First-principles data

We ran PBE+U on Ba3V2AlO9 [Cm] and found that its E$_f$ is -3.0 eV per atom.
When Hf2TaC3 [C2/m] (C2/m order with 44% unlike pairs) is calculated with LDA (remark: doubtful: it includes the strain energy of another functional's geometry), the E$_f$ is -1.0 eV per atom.
When La$_3$InSi [Pm-3m] is calculated with PBEsol (remark: doubtful: it includes the strain energy of another functional's geometry), the E$_f$ is -0.2 eV per atom.
When La$_3$YO$_4$Cl$_4$ [I4mm] is calculated with MACE-MPA-0 (machine-learned potential), the E$_f$ is -3.3 eV per atom.
When Ta$_2$NbCN$_2$ [Pm] is calculated with PBE, the E$_f$ is -0.9 eV per atom.
When Mo$_5$B$_2$Si (T2) is calculated with WC (remark: doubtful: it includes the strain energy of another functional's geometry), the E$_f$ is -0.4 eV per atom.
When Nb4ZnPbC2 [P-6m2] is calculated with PBEsol (remark: doubtful: it includes the strain energy of another functional's geometry), the E$_f$ is -0.4 eV per atom.
When BaSrZr$_2$O$_6$ [Cmmm] is calculated with vdW-DF-cx (remark: doubtful: it includes the strain energy of another functional's geometry), the E$_f$ is -3.6 eV per atom.
We ran LDA on ScAlN2 [Fd-3m] and found that its E$_f$ is -1.9 eV per atom.
We ran PET-MAD-S 1.6 (machine-learned potential) on GaAlN2 [P4/mmm] and found that its E$_f$ is -0.8 eV per atom.
We ran PBE on Nd2Co3Sb4 [Ibam] and found that its E$_f$ is -0.5 eV per atom.
When Li$_2$MnF$_6$ [P-3m1] is calculated with PBEsol, the E$_f$ is -2.7 eV per atom.
We ran MACE-MPA-0+D3(BJ) (machine-learned potential) on CdMgTe$_2$ [P3m1] and found that its E$_f$ is -0.6 eV per atom.
When Cd5Se2Te3 [Cm] is calculated with r2SCAN, the E$_f$ is -0.6 eV per atom.
Measurements on ZnTe (F-43m) find a formation enthalpy of -117.6 kJ/mol. When wurtzite ZnTe [P63mc] (started as wurtzite) is calculated with RPBE (remark: doubtful: it includes the strain energy of another functional's geometry), the E$_f$ is -0.5 eV per atom.
When PbGe$_9$ [R3m] is calculated with SevenNet-0 (machine-learned potential), the E$_f$ is 0.1 eV per atom.